Relaxed structures from a DFT study of S at the coincidence interface of W(001) with TiN(001)

They can include metastable forms and reference structures, such as a clean host or a free molecule. Learned potentials proposed many of the starting structures, and made any amorphous part.

A periodic cell (1 S and 127 W atoms), relaxed in r2SCAN:
128
Lattice="12.676 0 0 0 12.676 0 0 0 12.676" pbc="T T T"
W 3.158 0 0.001
W 6.333 0 -0.001
W 0.029 3.202 0.001
W 3.17 3.163 -0.001
W 6.342 3.171 0
W 9.517 3.168 -0.001
W 0.002 6.338 0
W 3.176 6.338 0
W 6.341 6.338 0
W 9.508 6.339 0
W 0.03 9.474 0
W 3.171 9.513 0
W 6.344 9.506 0
W 9.518 9.509 0
W 1.584 1.589 1.59
W 4.761 1.584 1.583
W 7.921 1.589 1.588
W 11.103 1.579 1.578
W 1.589 4.764 1.586
W 4.754 4.751 1.583
W 7.925 4.754 1.584
W 11.092 4.757 1.586
W 1.59 7.913 1.586
W 4.755 7.925 1.583
W 7.926 7.924 1.583
W 11.093 7.921 1.587
W 1.584 11.087 1.59
W 4.761 11.093 1.583
W 7.921 11.089 1.588
W 11.104 11.098 1.578
W 0.03 0 3.202
W 3.17 0 3.163
W 6.343 0 3.17
W 9.519 0 3.167
W 0.004 3.164 3.164
W 3.161 3.159 3.158
W 6.338 3.169 3.169
W 9.512 3.167 3.166
W 0.005 6.338 3.171
W 3.176 6.339 3.171
W 6.343 6.338 3.17
W 9.511 6.338 3.169
W 0.004 9.513 3.164
W 3.161 9.517 3.159
W 6.338 9.507 3.17
W 9.512 9.51 3.166
W 1.59 1.587 4.763
W 4.754 1.583 4.751
W 7.926 1.584 4.753
W 11.091 1.588 4.755
W 1.589 4.753 4.752
W 4.756 4.754 4.753
W 7.925 4.754 4.753
W 11.097 4.753 4.752
W 1.588 7.924 4.752
W 4.755 7.923 4.753
W 7.925 7.923 4.753
W 11.096 7.924 4.752
W 1.591 11.09 4.764
W 4.755 11.094 4.751
W 7.926 11.093 4.753
W 11.092 11.089 4.755
W 0.002 0 6.338
W 3.175 0 6.339
W 6.341 0 6.337
W 9.508 0 6.337
W 0.005 3.172 6.338
W 3.176 3.171 6.338
W 6.343 3.171 6.338
W 9.51 3.17 6.337
W 0.002 6.338 6.338
W 3.174 6.338 6.338
W 6.337 6.338 6.338
W 9.505 6.338 6.338
W 0.005 9.504 6.338
W 3.177 9.505 6.337
W 6.343 9.505 6.338
W 9.511 9.507 6.337
W 1.59 1.587 7.913
W 4.755 1.583 7.925
W 7.927 1.584 7.922
W 11.092 1.588 7.92
W 1.588 4.753 7.924
W 4.756 4.754 7.922
W 7.924 4.754 7.922
W 11.097 4.753 7.922
W 1.589 7.924 7.923
W 4.756 7.923 7.922
W 7.925 7.922 7.922
W 11.097 7.923 7.922
W 1.59 11.09 7.913
W 4.755 11.094 7.924
W 7.926 11.093 7.922
W 11.092 11.089 7.92
W 0.029 0 9.473
W 3.17 0 9.513
W 6.343 0.001 9.505
W 9.518 0 9.507
W 0.003 3.164 9.512
W 3.161 3.159 9.516
W 6.338 3.171 9.506
W 9.512 3.167 9.508
W 0.005 6.338 9.504
W 3.176 6.338 9.505
W 6.343 6.339 9.505
W 9.512 6.339 9.506
W 0.004 9.512 9.512
W 3.161 9.517 9.516
W 6.338 9.507 9.506
W 9.512 9.51 9.509
W 1.584 1.591 11.085
W 4.76 1.583 11.092
W 7.92 1.588 11.087
W 11.101 1.579 11.096
W 1.59 4.763 11.09
W 4.755 4.751 11.093
W 7.926 4.754 11.091
W 11.093 4.756 11.088
W 1.59 7.912 11.09
W 4.755 7.925 11.093
W 7.926 7.923 11.091
W 11.092 7.92 11.088
W 1.585 11.086 11.087
W 4.761 11.094 11.092
W 7.921 11.088 11.087
W 11.104 11.098 11.096
W 9.452 0.001 12.674
S 12.19 0.004 12.672

A periodic cell (1 S and 128 W atoms), relaxed in r2SCAN:
129
Lattice="12.676 0 0 0 12.676 0 0 0 12.676" pbc="T T T"
S 1.584 0 0.001
W 6.424 0.001 0.001
W 9.421 0 0.001
W 12.146 0 0.006
W 3.2 3.186 0.001
W 6.358 3.189 0.001
W 9.487 3.189 0.001
W 12.645 3.186 0.002
W 0.002 6.338 0.002
W 3.167 6.338 0.001
W 6.339 6.338 0.001
W 9.506 6.338 0.002
W 3.2 9.49 0.001
W 6.358 9.487 0.002
W 9.487 9.487 0.002
W 12.644 9.49 0.002
W 1.583 1.635 1.638
W 4.818 1.642 1.643
W 7.923 1.604 1.606
W 11.027 1.642 1.644
W 1.585 4.758 1.583
W 4.758 4.766 1.591
W 7.923 4.766 1.592
W 11.088 4.766 1.59
W 1.585 7.918 1.583
W 4.758 7.91 1.591
W 7.923 7.91 1.592
W 11.087 7.911 1.591
W 1.582 11.041 1.638
W 4.817 11.035 1.643
W 11.027 11.034 1.644
W 7.923 11.072 1.606
W 3.202 0 3.187
W 6.359 0 3.192
W 9.487 0 3.192
W 12.643 0 3.19
W 3.175 3.185 3.186
W 6.349 3.191 3.193
W 9.496 3.192 3.193
W 12.67 3.186 3.187
W 0 6.338 3.174
W 3.168 6.338 3.174
W 6.338 6.338 3.176
W 9.507 6.338 3.176
W 3.175 9.491 3.187
W 6.349 9.486 3.193
W 9.496 9.484 3.194
W 12.671 9.49 3.188
W 1.584 1.582 4.76
W 4.757 1.589 4.767
W 7.923 1.591 4.768
W 11.088 1.589 4.768
W 1.584 4.755 4.756
W 4.753 4.76 4.761
W 7.923 4.761 4.762
W 11.092 4.759 4.761
W 1.584 7.921 4.757
W 4.753 7.917 4.761
W 7.923 7.915 4.762
W 11.091 7.917 4.761
W 1.585 11.094 4.761
W 4.758 11.087 4.767
W 7.922 11.085 4.768
W 11.088 11.086 4.768
W 0.001 0 6.34
W 3.168 0 6.339
W 6.339 0 6.339
W 9.506 0 6.339
W 0 3.172 6.34
W 3.169 3.172 6.339
W 6.338 3.175 6.339
W 9.507 3.175 6.34
W 0.003 6.338 6.34
W 3.166 6.338 6.339
W 6.334 6.338 6.34
W 9.511 6.338 6.339
W 0 9.504 6.34
W 3.169 9.504 6.339
W 6.338 9.501 6.339
W 9.507 9.501 6.34
W 1.584 1.582 7.919
W 4.757 1.59 7.911
W 7.922 1.591 7.911
W 11.087 1.589 7.911
W 1.585 4.755 7.922
W 4.753 4.759 7.918
W 7.922 4.761 7.917
W 11.091 4.759 7.918
W 1.584 7.921 7.922
W 4.753 7.917 7.918
W 7.922 7.915 7.916
W 11.091 7.917 7.918
W 1.584 11.094 7.919
W 4.757 11.087 7.911
W 7.922 11.085 7.911
W 11.087 11.087 7.911
W 3.201 0 9.489
W 6.358 0 9.486
W 9.486 0 9.487
W 12.643 0 9.492
W 3.174 3.186 9.491
W 6.349 3.192 9.485
W 9.496 3.191 9.486
W 12.67 3.185 9.492
W 0.001 6.338 9.505
W 3.169 6.338 9.505
W 6.338 6.338 9.502
W 9.507 6.338 9.503
W 3.175 9.49 9.492
W 6.349 9.484 9.485
W 9.496 9.485 9.486
W 12.67 9.491 9.492
W 1.586 1.635 11.041
W 4.818 1.642 11.035
W 11.027 1.642 11.035
W 1.585 11.041 11.041
W 4.818 11.034 11.035
W 11.027 11.034 11.035
W 7.922 1.604 11.073
W 1.584 4.758 11.096
W 4.758 4.765 11.088
W 7.922 4.766 11.086
W 11.087 4.766 11.087
W 1.584 7.918 11.096
W 4.757 7.91 11.088
W 7.922 7.91 11.086
W 11.087 7.91 11.088
W 7.921 11.072 11.073
W 3.699 0.001 12.672

A periodic cell (36 N, 1 S, 36 Ti and 70 W atoms), relaxed in r2SCAN with the first 26 atoms held:
143
Lattice="6.3378 6.3378 0 -6.3378 6.3378 0 -0.3245 -0.1591 23.2528" pbc="T T T"
N -2.118 2.062 18.87
N -2.119 6.201 18.91
Ti 0.068 2.067 19.05
Ti -2.116 4.141 18.964
Ti 2.026 4.206 18.97
Ti -4.272 6.193 19.004
Ti 0.036 6.19 19.003
Ti 2.041 8.398 19.037
Ti 0.068 10.536 18.996
N -4.201 4.13 19.093
N -0.037 4.132 19.072
Ti 4.22 6.175 19.131
N -6.37 6.317 19.1
N 2.133 6.314 19.102
N -4.193 8.297 19.132
N -0.04 8.288 19.119
Ti -2.117 8.389 19.137
N -2.12 10.441 19.359
W -0.519 0.673 21.23
W -3.765 3.986 21.232
W -0.496 3.985 21.228
W 2.596 7.008 21.234
W -3.68 7.329 21.275
W -0.574 7.338 21.261
W 2.849 3.907 21.353
W -0.785 10.265 21.368
W -0.258 0.975 1.133
W -3.421 4.134 1.127
W -0.273 4.133 1.122
W -3.44 7.287 1.141
W -0.252 7.285 1.141
W 2.902 7.312 1.133
W 2.891 4.137 1.153
W -0.25 10.476 1.159
W 1.298 2.547 2.707
W -1.865 2.552 2.686
W -5.031 5.718 2.709
W -1.865 5.711 2.69
W 1.302 5.716 2.705
W 4.472 5.725 2.724
W -1.865 8.883 2.74
W 1.311 8.884 2.708
W -0.297 0.966 4.295
W -3.467 4.132 4.3
W -0.295 4.133 4.296
W 2.874 4.132 4.295
W -3.468 7.299 4.301
W -0.296 7.299 4.298
W 2.871 7.302 4.299
W -0.299 10.471 4.297
W -1.902 2.547 5.855
W 1.272 2.549 5.88
W -5.078 5.719 5.881
W -1.901 5.717 5.856
W 1.271 5.716 5.879
W 4.434 5.718 5.895
W -1.903 8.884 5.9
W 1.26 8.882 5.88
W -3.527 4.132 7.428
W 2.838 4.131 7.442
W -0.347 10.468 7.44
W -0.326 0.975 7.454
W -0.331 4.132 7.471
W -3.498 7.295 7.472
W -0.326 7.287 7.454
W 2.84 7.306 7.473
W -1.932 2.569 9.011
W -1.934 5.693 9.01
W 1.235 2.569 9.084
W -5.159 5.73 9.075
W 1.234 5.694 9.082
W 4.395 5.738 9.07
W -1.943 8.862 9.072
W 1.18 8.873 9.073
S -3.488 4.131 10.137
W -0.416 10.468 10.548
W -0.402 1.167 10.57
W 2.769 4.133 10.55
W -0.401 7.094 10.57
W -3.508 7.204 10.576
W 2.831 7.395 10.578
N -0.008 1.966 12.577
Ti -0.009 4.132 12.596
N 2.18 4.131 12.629
N -4.101 6.289 12.586
N -0.009 6.298 12.58
N 2.238 8.314 12.583
N 0.048 10.468 12.638
Ti -2.053 2.067 12.719
Ti -4.124 4.132 12.677
N -2.05 4.132 12.725
Ti -6.201 6.163 12.746
Ti -2.053 6.198 12.723
Ti 2.069 6.162 12.699
Ti -4.269 8.436 12.696
Ti 0.138 8.435 12.743
N 4.269 6.205 12.824
N -2.068 8.395 12.834
Ti -2.045 10.466 12.82
Ti 0.025 2.006 14.743
N 0.033 4.132 14.717
N -2.075 2.023 14.792
N -4.173 4.132 14.774
Ti -2.075 4.132 14.798
Ti 2.14 4.13 14.802
N -6.299 6.246 14.831
N -2.076 6.239 14.797
N 2.141 6.243 14.823
Ti -4.169 6.265 14.763
Ti 0.023 6.258 14.754
Ti 4.251 6.272 14.777
Ti -2.087 8.331 14.785
Ti 2.167 8.338 14.754
N -4.199 8.36 14.828
N 0.039 8.358 14.833
Ti 0.047 10.469 14.809
N -2.079 10.47 14.881
N 0.027 2.021 16.912
Ti -4.201 4.12 16.887
N -2.096 4.132 16.897
Ti 0.009 4.118 16.891
N 2.128 4.133 16.915
N -4.211 6.249 16.905
N 0.017 6.248 16.899
Ti -2.1 6.303 16.949
N 2.117 8.357 16.914
N 0.013 10.469 16.931
Ti -2.095 1.976 16.961
N 4.239 6.226 16.97
Ti -6.345 6.274 16.96
Ti 2.15 6.272 16.963
Ti -4.184 8.355 16.985
N -2.1 8.377 16.982
Ti -0.016 8.352 16.976
Ti -2.102 10.46 17.006
W -2.152 2.383 22.723
W -2.151 5.562 22.727
W 1.003 5.553 22.749
W 0.999 2.393 22.764
W -5.31 5.548 22.756
W 4.182 5.588 22.843
W 1.034 8.735 22.77
W -2.151 8.702 22.905

A periodic cell (36 N, 1 S, 36 Ti and 70 W atoms), relaxed in r2SCAN with the first 26 atoms held:
143
Lattice="6.3378 6.3378 0 -6.3378 6.3378 0 -0.3245 -0.1591 23.2528" pbc="T T T"
N -2.118 2.062 18.87
N -2.119 6.201 18.91
Ti 0.068 2.067 19.05
Ti -2.116 4.141 18.964
Ti 2.026 4.206 18.97
Ti -4.272 6.193 19.004
Ti 0.036 6.19 19.003
Ti 2.041 8.398 19.037
Ti 0.068 10.536 18.996
N -4.201 4.13 19.093
N -0.037 4.132 19.072
Ti 4.22 6.175 19.131
N -6.37 6.317 19.1
N 2.133 6.314 19.102
N -4.193 8.297 19.132
N -0.04 8.288 19.119
Ti -2.117 8.389 19.137
N -2.12 10.441 19.359
W -0.519 0.673 21.23
W -3.765 3.986 21.232
W -0.496 3.985 21.228
W 2.596 7.008 21.234
W -3.68 7.329 21.275
W -0.574 7.338 21.261
W 2.849 3.907 21.353
W -0.785 10.265 21.368
W -0.206 1.029 1.13
W -3.366 4.191 1.124
W -0.218 4.19 1.125
W -3.388 7.342 1.146
W -0.197 7.344 1.145
W 2.956 7.37 1.133
W 2.946 4.195 1.157
W -0.194 10.534 1.157
W -1.786 2.632 2.688
W 1.376 2.628 2.708
W -4.952 5.798 2.712
W -1.785 5.792 2.693
W 1.382 5.799 2.705
W 4.552 5.807 2.724
W -1.786 8.966 2.741
W 1.391 8.968 2.708
W -0.195 1.068 4.29
W -3.36 4.239 4.295
W -0.193 4.237 4.298
W 2.973 4.238 4.303
W -3.365 7.405 4.304
W -0.192 7.41 4.306
W 2.975 7.41 4.299
W -0.194 10.578 4.299
W -1.769 2.68 5.874
W 1.398 2.678 5.88
W 4.562 5.849 5.895
W -4.942 5.851 5.89
W -1.77 5.852 5.859
W 1.4 5.853 5.863
W -1.775 9.024 5.897
W 1.399 9.025 5.881
W -0.181 1.117 7.44
W -0.175 7.486 7.435
W -0.188 10.632 7.445
W -3.333 4.288 7.455
W -0.173 4.295 7.473
W 2.98 4.278 7.458
W -3.347 7.453 7.484
W 2.982 7.456 7.471
W -1.731 5.915 9.02
W 1.408 5.894 9.03
W -1.734 2.735 9.059
W 1.387 2.725 9.082
W -4.923 5.891 9.054
W 4.554 5.912 9.068
W -1.778 9.1 9.102
W 1.428 9.135 9.076
S -0.14 7.462 10.138
W -0.189 1.237 10.555
W 2.834 4.343 10.56
W -3.057 4.373 10.566
W -3.376 7.38 10.601
W 2.939 7.531 10.583
W -0.183 10.75 10.55
N -0.058 1.917 12.601
N -2.202 4.099 12.554
Ti -0.034 4.113 12.614
N 2.133 4.091 12.612
N -2.162 8.214 12.639
N 2.116 8.189 12.597
N -0.04 10.382 12.648
Ti -2.093 2.026 12.671
N -0.019 6.149 12.743
N -4.226 6.248 12.695
Ti -2.083 6.153 12.719
Ti -0.025 8.216 12.669
Ti -4.361 8.385 12.721
Ti -6.365 6.131 12.818
Ti 2.053 6.125 12.751
Ti -2.076 10.318 12.755
Ti 1.991 10.293 12.751
N 4.239 6.157 12.851
Ti -2.154 4.087 14.734
N -0.022 4.079 14.723
N -2.134 1.975 14.786
Ti -0.033 1.973 14.758
N -4.251 4.074 14.806
Ti 2.111 4.083 14.807
Ti -4.215 6.208 14.768
N -2.13 6.181 14.784
Ti -0.02 6.187 14.815
N 2.091 6.186 14.834
Ti 4.185 6.204 14.793
N -4.25 8.312 14.828
Ti -2.151 8.276 14.766
N -0.026 8.286 14.795
Ti 2.109 8.279 14.762
Ti -0.031 10.395 14.813
N -6.356 6.195 14.858
N -2.133 10.406 14.854
N -0.002 1.996 16.913
Ti -4.231 4.09 16.905
N -2.126 4.107 16.876
Ti -0.025 4.088 16.89
N 2.102 4.105 16.92
N -4.239 6.222 16.914
N -0.011 6.22 16.921
Ti -2.13 6.273 16.94
N 2.089 8.33 16.916
N -0.017 10.437 16.933
Ti -2.119 1.962 16.965
Ti 2.131 6.246 16.963
N 4.216 6.2 16.977
Ti -6.376 6.251 16.957
Ti -4.207 8.333 16.974
N -2.125 8.345 16.957
Ti -0.048 8.32 16.96
Ti -2.125 10.424 17.014
W -2.123 2.414 22.725
W -2.121 5.593 22.729
W 1.029 2.424 22.767
W -5.278 5.583 22.758
W 1.031 5.582 22.752
W 4.21 5.617 22.838
W 1.06 8.764 22.767
W -2.124 8.731 22.908

A periodic cell (36 N, 1 S, 36 Ti and 70 W atoms), relaxed in r2SCAN with the first 26 atoms held:
143
Lattice="6.3378 6.3378 0 -6.3378 6.3378 0 -0.3245 -0.1591 23.2528" pbc="T T T"
N -2.118 2.062 18.87
N -2.119 6.201 18.91
Ti 0.068 2.067 19.05
Ti -2.116 4.141 18.964
Ti 2.026 4.206 18.97
Ti -4.272 6.193 19.004
Ti 0.036 6.19 19.003
Ti 2.041 8.398 19.037
Ti 0.068 10.536 18.996
N -4.201 4.13 19.093
N -0.037 4.132 19.072
Ti 4.22 6.175 19.131
N -6.37 6.317 19.1
N 2.133 6.314 19.102
N -4.193 8.297 19.132
N -0.04 8.288 19.119
Ti -2.117 8.389 19.137
N -2.12 10.441 19.359
W -0.519 0.673 21.23
W -3.765 3.986 21.232
W -0.496 3.985 21.228
W 2.596 7.008 21.234
W -3.68 7.329 21.275
W -0.574 7.338 21.261
W 2.849 3.907 21.353
W -0.785 10.265 21.368
W -0.202 0.917 1.139
W -3.366 4.076 1.124
W -0.219 4.076 1.125
W -3.384 7.229 1.142
W -0.199 7.231 1.137
W 2.955 7.257 1.137
W 2.946 4.08 1.16
W -0.194 10.417 1.158
W -1.786 2.471 2.689
W 1.377 2.465 2.707
W -4.95 5.634 2.71
W -1.786 5.631 2.694
W 1.379 5.637 2.707
W 4.552 5.643 2.727
W -1.786 8.801 2.741
W 1.389 8.804 2.711
W -0.194 0.856 4.304
W -3.36 4.025 4.296
W -0.193 4.028 4.298
W 2.973 4.027 4.305
W -3.364 7.192 4.301
W -0.194 7.197 4.293
W 2.973 7.197 4.303
W -0.194 10.362 4.299
W -1.771 2.412 5.859
W 1.399 2.412 5.865
W -4.939 5.576 5.883
W -1.769 5.584 5.875
W 1.397 5.586 5.88
W 4.562 5.579 5.893
W 1.396 8.75 5.89
W -1.777 8.753 5.9
W -0.176 0.779 7.436
W -0.183 7.146 7.442
W -0.189 10.305 7.445
W -3.334 3.976 7.454
W -0.175 3.97 7.473
W 2.978 3.987 7.458
W -3.357 7.146 7.471
W 2.99 7.15 7.485
W -1.731 2.349 9.02
W 1.408 2.37 9.033
W -4.91 5.465 9.076
W -1.737 5.528 9.06
W 1.383 5.538 9.083
W 4.558 5.501 9.099
W -1.786 8.689 9.071
W 1.412 8.71 9.056
S -0.139 0.799 10.137
W -3.06 3.886 10.568
W 2.833 3.923 10.559
W -0.198 7.027 10.556
W -3.406 7.068 10.585
W 2.964 7.22 10.6
W -0.185 10.192 10.551
N -2.202 4.167 12.555
Ti -0.032 4.154 12.613
N 2.134 4.174 12.613
N -0.058 6.349 12.604
N -4.222 6.417 12.602
N 4.174 6.391 12.63
N -0.04 10.559 12.647
Ti -2.08 2.113 12.712
N -0.017 2.119 12.74
Ti -4.348 4.318 12.749
Ti -2.093 6.242 12.672
Ti 1.976 6.217 12.723
Ti -6.366 6.388 12.68
N 2.109 8.363 12.693
Ti -4.283 8.479 12.749
Ti -0.019 8.472 12.815
Ti -2.076 10.619 12.756
N -2.098 8.448 12.863
Ti -2.153 4.179 14.732
N -0.022 4.189 14.722
N -2.13 2.084 14.781
Ti -0.021 2.081 14.808
N -4.25 4.195 14.805
Ti 2.112 4.184 14.807
N -6.362 6.322 14.796
Ti -4.228 6.329 14.773
N -2.134 6.291 14.791
Ti -0.036 6.295 14.768
N 2.089 6.295 14.824
Ti 4.188 6.327 14.758
N -4.248 8.421 14.839
Ti -2.151 8.407 14.799
Ti 2.125 8.396 14.76
Ti -0.032 10.546 14.813
N -0.016 8.413 14.859
N -2.132 10.537 14.855
N 0 2.052 16.933
Ti -4.231 4.152 16.905
N -2.126 4.161 16.876
Ti -0.027 4.152 16.888
N 2.103 4.163 16.921
Ti -6.379 6.308 16.943
N -4.239 6.279 16.908
N -0.012 6.274 16.9
N 4.213 6.261 16.945
N 2.089 8.386 16.923
N -0.018 10.505 16.933
Ti -2.126 2.009 16.953
Ti -2.123 6.319 16.955
Ti 2.127 6.298 16.953
Ti -4.202 8.38 16.988
N -2.123 8.404 16.988
Ti -0.046 8.375 16.975
Ti -2.123 10.497 17.017
W -2.122 2.353 22.725
W -2.12 5.534 22.727
W 1.026 2.363 22.769
W -5.283 5.52 22.753
W 1.037 5.518 22.75
W 4.21 5.561 22.847
W 1.063 8.702 22.771
W -2.125 8.675 22.903

A periodic cell (36 N, 1 S, 36 Ti and 70 W atoms), relaxed in r2SCAN with the first 26 atoms held:
143
Lattice="6.3378 6.3378 0 -6.3378 6.3378 0 -0.3245 -0.1591 23.2528" pbc="T T T"
N -2.118 2.062 18.87
N -2.119 6.201 18.91
Ti 0.068 2.067 19.05
Ti -2.116 4.141 18.964
Ti 2.026 4.206 18.97
Ti -4.272 6.193 19.004
Ti 0.036 6.19 19.003
Ti 2.041 8.398 19.037
Ti 0.068 10.536 18.996
N -4.201 4.13 19.093
N -0.037 4.132 19.072
Ti 4.22 6.175 19.131
N -6.37 6.317 19.1
N 2.133 6.314 19.102
N -4.193 8.297 19.132
N -0.04 8.288 19.119
Ti -2.117 8.389 19.137
N -2.12 10.441 19.359
W -0.519 0.673 21.23
W -3.765 3.986 21.232
W -0.496 3.985 21.228
W 2.596 7.008 21.234
W -3.68 7.329 21.275
W -0.574 7.338 21.261
W 2.849 3.907 21.353
W -0.785 10.265 21.368
W -0.207 0.99 1.13
W -3.37 4.152 1.12
W -0.222 4.151 1.122
W -3.39 7.302 1.147
W -0.201 7.304 1.137
W 2.953 7.331 1.132
W 2.944 4.155 1.153
W -0.198 10.494 1.157
W -1.792 2.577 2.684
W 1.371 2.572 2.706
W -4.957 5.743 2.71
W -1.792 5.737 2.69
W 1.375 5.743 2.701
W 4.547 5.751 2.723
W -1.792 8.909 2.74
W 1.384 8.912 2.706
W -0.201 0.995 4.286
W -3.371 4.165 4.284
W -0.2 4.164 4.296
W 2.97 4.165 4.292
W -3.372 7.333 4.314
W -0.2 7.336 4.289
W 2.967 7.337 4.294
W -0.2 10.504 4.302
W -1.782 2.588 5.857
W 1.39 2.588 5.869
W -4.951 5.76 5.887
W -1.783 5.762 5.86
W 1.389 5.76 5.861
W 4.558 5.755 5.893
W -1.782 8.928 5.895
W 1.385 8.93 5.881
W -0.183 1.005 7.44
W -3.362 4.186 7.444
W 2.983 4.173 7.44
W -0.195 7.353 7.445
W -0.196 4.187 7.455
W -3.362 7.351 7.471
W 2.976 7.352 7.453
W -0.192 10.519 7.454
W -1.755 2.609 8.998
W 1.353 2.65 9.046
W -1.747 5.752 9.049
W 1.392 5.758 9.007
W -4.932 5.767 9.104
W 4.561 5.779 9.076
W -1.764 8.934 9.104
W 1.383 8.959 9.058
S -3.413 7.426 10.247
W -0.173 10.527 10.543
W -0.269 1.175 10.553
W -3.075 4.114 10.554
W 2.846 4.281 10.554
W -0.101 7.102 10.558
W 2.923 7.452 10.552
N -0.031 1.941 12.543
N -2.204 4.126 12.52
Ti -0.027 4.117 12.527
N -0.051 6.282 12.537
N 2.135 4.105 12.572
Ti -2.194 6.264 12.641
Ti -4.212 8.293 12.637
Ti -2.106 2.04 12.675
Ti 2.046 6.18 12.695
N 2.14 8.276 12.662
N -0.038 10.452 12.705
Ti -4.33 4.143 12.82
Ti -6.352 6.161 12.836
N -4.272 6.216 12.822
N 4.225 6.193 12.839
N -2.13 8.352 12.827
Ti -0.041 8.405 12.815
Ti -2.09 10.436 12.823
Ti -0.015 2.012 14.719
Ti -2.135 4.122 14.706
N -0.022 4.12 14.659
N -2.121 6.214 14.744
Ti -0.029 6.231 14.716
N -2.125 2.017 14.779
N -4.242 4.114 14.838
Ti 2.089 4.11 14.761
N 2.083 6.222 14.816
Ti 4.169 6.268 14.802
Ti -2.156 8.322 14.847
Ti 2.128 8.309 14.781
N -4.256 8.353 14.788
N -6.363 6.24 14.87
Ti -4.226 6.251 14.85
N -0.021 8.335 14.852
Ti -0.029 10.448 14.876
N -2.141 10.454 14.88
N 0.001 2.023 16.904
Ti -4.217 4.106 16.916
N -2.118 4.128 16.87
Ti -0.023 4.115 16.874
N 2.096 4.124 16.907
N -4.237 6.244 16.939
N -0.012 6.233 16.889
Ti -2.117 6.283 16.949
N 2.092 8.346 16.926
Ti -2.113 1.984 16.96
N 4.212 6.222 16.976
Ti -6.383 6.28 16.964
Ti 2.12 6.261 16.962
Ti -0.045 8.332 16.97
Ti -4.212 8.354 16.983
N -2.127 8.366 16.986
Ti -2.136 10.452 17.013
N -0.019 10.461 16.96
W -2.125 2.393 22.722
W -2.122 5.572 22.727
W 1.026 2.403 22.766
W -5.281 5.562 22.756
W 1.031 5.56 22.75
W 4.209 5.598 22.84
W 1.059 8.744 22.766
W -2.126 8.711 22.905

A periodic cell (36 N, 1 S, 36 Ti and 70 W atoms), relaxed in r2SCAN with the first 26 atoms held:
143
Lattice="6.3378 6.3378 0 -6.3378 6.3378 0 -0.3245 -0.1591 23.2528" pbc="T T T"
N -2.118 2.062 18.87
N -2.119 6.201 18.91
Ti 0.068 2.067 19.05
Ti -2.116 4.141 18.964
Ti 2.026 4.206 18.97
Ti -4.272 6.193 19.004
Ti 0.036 6.19 19.003
Ti 2.041 8.398 19.037
Ti 0.068 10.536 18.996
N -4.201 4.13 19.093
N -0.037 4.132 19.072
Ti 4.22 6.175 19.131
N -6.37 6.317 19.1
N 2.133 6.314 19.102
N -4.193 8.297 19.132
N -0.04 8.288 19.119
Ti -2.117 8.389 19.137
N -2.12 10.441 19.359
W -0.519 0.673 21.23
W -3.765 3.986 21.232
W -0.496 3.985 21.228
W 2.596 7.008 21.234
W -3.68 7.329 21.275
W -0.574 7.338 21.261
W 2.849 3.907 21.353
W -0.785 10.265 21.368
W -0.207 0.958 1.13
W -3.37 4.118 1.12
W -0.221 4.117 1.122
W -3.387 7.269 1.141
W -0.2 7.272 1.136
W 2.953 7.298 1.137
W 2.944 4.122 1.154
W -0.197 10.459 1.157
W -1.791 2.529 2.686
W 1.373 2.523 2.703
W -4.957 5.693 2.707
W -1.792 5.689 2.689
W 1.376 5.695 2.704
W 4.547 5.702 2.725
W -1.789 8.86 2.738
W 1.386 8.862 2.709
W -0.201 0.932 4.286
W -3.369 4.101 4.284
W -0.199 4.104 4.295
W 2.971 4.102 4.292
W -3.371 7.268 4.296
W -0.198 7.273 4.288
W 2.969 7.272 4.312
W -0.199 10.441 4.301
W -1.782 2.506 5.861
W 1.39 2.508 5.862
W -4.952 5.675 5.882
W -1.78 5.68 5.857
W 1.391 5.68 5.867
W 4.557 5.677 5.891
W 1.389 8.845 5.885
W -1.778 8.85 5.897
W -0.193 0.915 7.444
W -3.361 4.082 7.444
W 2.984 4.095 7.44
W -0.181 7.263 7.441
W -0.195 4.082 7.454
W -3.36 7.255 7.453
W 2.978 7.255 7.474
W -0.191 10.422 7.454
W -1.742 2.517 9.05
W 1.393 2.513 9.009
W 1.352 5.619 9.043
W -1.755 5.659 8.996
W -4.952 5.648 9.058
W 4.577 5.667 9.1
W -1.776 8.825 9.079
W 1.406 8.839 9.104
S 2.937 7.183 10.243
W -0.169 10.415 10.544
W -0.097 1.16 10.556
W 2.846 3.992 10.552
W -3.076 4.154 10.555
W -0.271 7.091 10.556
W -3.415 7.152 10.551
N -0.05 1.982 12.533
N -2.204 4.137 12.519
Ti -0.026 4.149 12.526
N -0.031 6.324 12.544
Ti -2.193 2.001 12.631
N 2.136 4.158 12.571
Ti 2.128 6.311 12.647
Ti -2.108 6.224 12.678
N -4.196 6.329 12.664
Ti -4.293 8.421 12.692
N -0.038 10.486 12.705
Ti -4.33 4.12 12.822
Ti -6.38 6.195 12.819
N 4.209 6.249 12.82
N -2.111 8.407 12.848
Ti -0.014 8.438 12.834
N 2.064 8.389 12.821
Ti -2.09 10.5 12.821
N -2.12 2.049 14.741
Ti -0.027 2.035 14.705
Ti -2.134 4.142 14.704
N -0.021 4.145 14.659
Ti -0.017 6.252 14.731
N -4.241 4.152 14.838
Ti 2.089 4.155 14.763
N -2.125 6.248 14.785
Ti -4.209 6.296 14.79
N 2.083 6.252 14.785
Ti 4.184 6.282 14.838
Ti -2.17 8.34 14.809
N -4.256 8.383 14.82
Ti 2.115 8.352 14.845
N -6.358 6.27 14.851
N -0.024 8.366 14.872
N -2.14 10.487 14.881
Ti -0.03 10.49 14.876
N -0.001 2.038 16.902
Ti -4.217 4.134 16.914
N -2.117 4.139 16.87
Ti -0.022 4.126 16.874
N 2.096 4.141 16.906
N -0.009 6.247 16.892
N -4.235 6.262 16.917
Ti -2.118 6.295 16.949
N 2.092 8.364 16.948
Ti -2.11 1.998 16.962
N 4.213 6.239 16.974
Ti -6.374 6.294 16.953
Ti 2.122 6.275 16.959
Ti -0.053 8.348 16.981
Ti -4.212 8.368 16.985
N -2.128 8.381 16.988
Ti -2.135 10.468 17.017
N -0.018 10.48 16.96
W -2.124 2.375 22.723
W -2.122 5.554 22.725
W 1.025 2.385 22.766
W -5.283 5.542 22.753
W 1.034 5.542 22.75
W 4.209 5.582 22.842
W 1.062 8.724 22.768
W -2.125 8.695 22.903
